Simulation summary

## interstitial C beneath the TiN(100) surface, 1.4 × 10¹⁴ C atoms/cm², most stable position down to a depth of 2.15 Å
rev-vdW-DF2 results
remark: this method missed its lab check on pure metals; a host atom moved far off its site; reference state: run without spin, though it may be magnetic
ΔE vs. C(ads): -0.64 eV